| Compound | Symmetry | Method | Result |
|---|---|---|---|
| FeNb3Se10 | Pm | r2SCAN+rVV10 | field gradient Vzz (Fe) -5.74 ×10²¹ V/m²; field gradient's asymmetry (Fe) 0.57 |
| tetragonal Mg2GaAl9 | P4/mmm, no. 123 | r²SCAN | field gradient Vzz (Mg) -0.08 ×10²¹ V/m²; field gradient's asymmetry (Mg) 0.00; quadrupole coupling size (Mg) 0.400 MHz; highest NQR line (Mg) 0.120 MHz |
| monoclinic Ba3Sr6Ca | P21/m, no. 11 | r²SCAN | field gradient Vzz (Ca) 0.40 ×10²¹ V/m²; field gradient's asymmetry (Ca) 0.50; quadrupole coupling size (Ca) 0.391 MHz; highest NQR line (Ca) 0.082 MHz |
| orthorhombic NiZn2Al | Pmmn, no. 59 | r²SCAN | field gradient Vzz (Ni) -0.27 ×10²¹ V/m²; field gradient's asymmetry (Ni) 0.28; quadrupole coupling size (Ni) 1.06 MHz; highest NQR line (Ni) 0.536 MHz; field gradient Vzz (Zn) -0.85 ×10²¹ V/m²; field gradient's asymmetry (Zn) 0.70 |
| Ba2Au3Ga6 | P-62m | r²SCAN | field gradient Vzz (Ba) -3.94 ×10²¹ V/m²; field gradient's asymmetry (Ba) 0.00; quadrupole coupling size (Ba) 22.5 MHz; highest NQR line (Ba) 11.2 MHz |
| orthorhombic SrGdCuSe3 | Pnma, no. 62 | r2SCAN+rVV10 | field gradient Vzz (Sr) -1.94 ×10²¹ V/m²; field gradient's asymmetry (Sr) 0.56; quadrupole coupling size (Sr) 14.3 MHz; highest NQR line (Sr) 2.32 MHz; field gradient Vzz (Gd) -1.32 ×10²¹ V/m²; field gradient's asymmetry (Gd) 0.46 |
| monoclinic Y2RhGeSi | C2/m, no. 12 | r²SCAN | field gradient Vzz (Rh) 8.33 ×10²¹ V/m²; field gradient's asymmetry (Rh) 0.12; field gradient Vzz (Ge) 9.78 ×10²¹ V/m²; field gradient's asymmetry (Ge) 0.87; quadrupole coupling size (Ge) 46.3 MHz; highest NQR line (Ge) 7.23 MHz |
| monoclinic Fe7Co | C2/m, no. 12 | r²SCAN | field gradient Vzz (Co) -0.28 ×10²¹ V/m²; field gradient's asymmetry (Co) 0.15; quadrupole coupling size (Co) 2.80 MHz; highest NQR line (Co) 0.599 MHz |
| beta-WO3 | Pbcn, no. 60 | r²SCAN | field gradient Vzz (W) 15.4 ×10²¹ V/m²; field gradient's asymmetry (W) 0.80 |
| rhombohedral BaAgGa2 | R-3m, no. 166 | r²SCAN | field gradient Vzz (Ga) 1.14 ×10²¹ V/m²; field gradient's asymmetry (Ga) 0.00; quadrupole coupling size (Ga) 4.71 MHz; highest NQR line (Ga) 2.36 MHz |
| LSO (Lu2SiO5) | - | r²SCAN | field gradient Vzz (Si) 1.34 ×10²¹ V/m²; field gradient's asymmetry (Si) 0.77 |
| monoclinic Tm4O4(BO3)Cl | P21/c, no. 14 | r²SCAN | field gradient Vzz (B) 2.83 ×10²¹ V/m²; field gradient's asymmetry (B) 0.06; quadrupole coupling size (B) 2.78 MHz; highest NQR line (B) 1.39 MHz; field gradient Vzz (Cl) 3.66 ×10²¹ V/m²; field gradient's asymmetry (Cl) 0.33 |
| cubic Ca4SbTe3 | Pm-3m, no. 221 | r2SCAN+rVV10 | field gradient Vzz (Sb) 0.00 ×10²¹ V/m²; field gradient Vzz (Te) -2.66 ×10²¹ V/m²; field gradient's asymmetry (Te) 0.00 |
| orthorhombic VFe2Rh3 | Cmmm, no. 65 | r²SCAN | field gradient Vzz (V) -0.91 ×10²¹ V/m²; field gradient's asymmetry (V) 0.52; quadrupole coupling size (V) 1.15 MHz; highest NQR line (V) 0.240 MHz |
| cubic Ca12Zn6Sn | Im-3, no. 204 | r²SCAN | field gradient Vzz (Ca) 1.09 ×10²¹ V/m²; field gradient's asymmetry (Ca) 0.86; quadrupole coupling size (Ca) 1.07 MHz; highest NQR line (Ca) 0.212 MHz; field gradient Vzz (Zn) 3.89 ×10²¹ V/m²; field gradient's asymmetry (Zn) 0.89 |
| orthorhombic SrRuGa4 | Pmma, no. 51 | r²SCAN | field gradient Vzz (Sr) -3.58 ×10²¹ V/m²; field gradient's asymmetry (Sr) 0.94; quadrupole coupling size (Sr) 26.4 MHz; highest NQR line (Sr) 4.07 MHz |